r2SCAN+rVV10 predicts that tellurium-site antimony (site 1 of 3) in Sn$_{4}$Ge$_{2}$Se$_{3}$Te$_{3}$ [Pm] (site fraction 1/6) (remark: doubtful: it includes the strain energy of another functional's geometry) has a substitution energy E$_{sub}$ of 0.56 eV. MACE-MPA-0 (machine-learned potential) gives C substituting for N (site 2 of 4) in In3GaN4 [P3m1] (1 in 16) a substitution energy E$_{sub}$ of 1.83 eV. r2SCAN+D3(BJ) gives sulfur-site arsenic (next to 3 Nb) in MoNbSSe$_{3}$ [P3m1] (site fraction 1/6) a substitution energy E$_{sub}$ of 2.22 eV. rVV10 gives Sb substituting for Si (site 4 of 4) in MoSi4C5 [P3m1] (1 in 16) (remark: doubtful: it includes the strain energy of another functional's geometry) a substitution energy E$_{sub}$ of 3.32 eV. DFT (PBE) gives aluminum-site zinc in Sn$_{2}$AlCuO$_{6}$ [R3] (site fraction 1/4) a substitution energy E$_{sub}$ of 3.36 eV. rev-vdW-DF2 gives scandium-site lead in GaScYN$_{3}$ [P3m1] (site fraction 1/4) (remark: doubtful: it includes the strain energy of another functional's geometry) a substitution energy E$_{sub}$ of 6.91 eV. SevenNet-l3i5 (machine-learned potential) gives cobalt-site copper (site 3 of 3) in NiCo$_{3}$B$_{2}$ [Cmmm] (site fraction 1/18) a substitution energy E$_{sub}$ of 0.56 eV. optB88-vdW gives arsenic-site antimony in Cu$_{2}$BaPAs [I4mm] (site fraction 1/5) (remark: doubtful: it includes the strain energy of another functional's geometry) a substitution energy E$_{sub}$ of 0.49 eV. DFT (PBEsol) predicts that Y substituting for Sr in SrPd2Ge2 [I4/mmm] (1 in 5) (remark: doubtful: it includes the strain energy of another functional's geometry) has a substitution energy E$_{sub}$ of -0.21 eV. DFT (PBEsol) predicts that tantalum-site hafnium in TaTiGe$_{2}$Si$_{2}$ [C2] (site fraction 1/6) has a substitution energy E$_{sub}$ of -0.40 eV. DFT (PBEsol) predicts that zinc-site aluminum (10-fold site) in Zn$_{17}$Lu$_{2}$ [R-3m] (site fraction 1/34) has a substitution energy E$_{sub}$ of 0.09 eV. r2SCAN meta-GGA gives Bi substituting for Si (site 4 of 5) in Si5C3 [Pm] (1 in 20) a substitution energy E$_{sub}$ of 4.22 eV. optB88-vdW predicts that arsenic-site germanium in TaAs [I4$_{1}$md] (site fraction 1/18) (remark: doubtful: it includes the strain energy of another functional's geometry) has a substitution energy E$_{sub}$ of 0.86 eV. DFT (PBE) predicts that antimony-site silicon (next to 4 Bi, 2 Sb and 6 Yb) in BiYbSb [Amm2] (site fraction 1/12) has a substitution energy E$_{sub}$ of 0.86 eV. SevenNet-0 (machine-learned potential) gives germanium-site gallium in Si$_{7}$Ge [Cm] (site fraction 1/4) a substitution energy E$_{sub}$ of 0.16 eV. DFT (PBE) gives zinc-site silver in ZnMgO$_{2}$ [P3m1] (site fraction 1/9) a substitution energy E$_{sub}$ of 3.84 eV. PET-OMat-S (machine-learned potential) gives silicon-site boron in SiO$_{2}$ [I-4] (site fraction 1/12) a substitution energy E$_{sub}$ of 3.46 eV. rSCAN gives Sb substituting for Si in SiGe [P3m1] (1 in 18) (remark: doubtful: it includes the strain energy of another functional's geometry) a substitution energy E$_{sub}$ of 0.95 eV. PBE+D3(BJ) predicts that selenium-site phosphorus (next to 3 Bi) in Bi$_{3}$Sb$_{3}$Se$_{4}$Te$_{5}$ [P1] (site fraction 1/8) (remark: doubtful) has a substitution energy E$_{sub}$ of 1.30 eV. DFT (PBEsol) predicts that Sb substituting for Ge in α-GeTe [R3m] (1 in 16) (remark: doubtful) has a substitution energy E$_{sub}$ of 0.46 eV. DFT-LDA gives silicon-site germanium in Ta$_{2}$Si [Ibam] (1-in-8 doping, with -1% equibiaxial strain parallel to (100)) a substitution energy E$_{sub}$ of 0.80 eV. LAK predicts that carbon-site nitrogen (site 2 of 4) in NbSi$_{3}$C$_{4}$ [P3m1] (site fraction 1/16) (remark: doubtful: it includes the strain energy of another functional's geometry) has a substitution energy E$_{sub}$ of -2.20 eV. DFT-LDA predicts that tellurium-site bromine (site 2 of 6) in ZrHfSeTe$_{3}$ [P3m1] (site fraction 1/18) (remark: doubtful: it includes the strain energy of another functional's geometry) has a substitution energy E$_{sub}$ of -1.05 eV. DFT (PBEsol) predicts that iron-site vanadium in FeCo$_{2}$Si [Fm-3m] (site fraction 1/8) has a substitution energy E$_{sub}$ of -0.11 eV. DFT (PBE) gives gallium-site mercury in Al$_{3}$GaO$_{6}$ [R3] (site fraction 1/4) a substitution energy E$_{sub}$ of 6.52 eV. PET-OMat-S (machine-learned potential) predicts that nickel-site cobalt in NiPtSi$_{2}$ [Pmn2$_{1}$] (site fraction 1/8) has a substitution energy E$_{sub}$ of -0.19 eV. r2SCAN meta-GGA predicts that tin-site arsenic (8-fold site) in Sn$_{3}$Ba$_{5}$ [Fmmm] (site fraction 1/12) (remark: doubtful: it includes the strain energy of another functional's geometry) has a substitution energy E$_{sub}$ of -0.75 eV. DFT-LDA gives carbon-site boron in Zr$_{2}$CS MAX phase [P6$_{3}$/mmc] (site fraction 1/8) (remark: doubtful: it includes the strain energy of another functional's geometry) a substitution energy E$_{sub}$ of 0.62 eV. DFT (PBEsol) predicts that tantalum-site niobium in Mo$_{3}$TaN$_{4}$ [P-6m2] (site fraction 1/4) has a substitution energy E$_{sub}$ of -0.07 eV. PET-OMat-S (machine-learned potential) gives a substitutional gallium dopant (site 1 of 2) in R8 Si [R-3] (site fraction 1/32) a substitution energy E$_{sub}$ of 0.46 eV. PET-OMAD-S (machine-learned potential) predicts that tin-site magnesium in Si$_{4}$Ge$_{3}$Sn [R3m] (site fraction 1/4) has a substitution energy E$_{sub}$ of 1.00 eV. DFT (PBE) predicts that nitrogen-site carbon (4-fold site) in BaSiN$_{2}$ [P2$_{1}$/c] (site fraction 1/16) has a substitution energy E$_{sub}$ of 3.48 eV.